Simulation summary

Q: What does DD-r²SCANH with spin-orbit coupling give for cubic InI (Fm3̄m)?
A: The offset of the lowest direct gap above the band gap computed with DD-r²SCANH is 0.00 eV.

Task: estimate the DD-r²SCANH result for orthorhombic BeSiN2 (Pna21).
Answer: offset of the lowest direct gap above the band gap computed with DD-r²SCANH 0.17 eV

Task: estimate the DD-r²SCANH result for trirutile-type TiLi₂F₆.
Answer: offset of the lowest direct gap above the band gap computed with DD-r²SCANH 0.00 eV

Task: estimate the DD-r²SCANH with spin-orbit coupling result for trigonal PbSb₂O₆ (P3̄1m).
Answer: offset of the lowest direct gap above the band gap computed with DD-r²SCANH 0.39 eV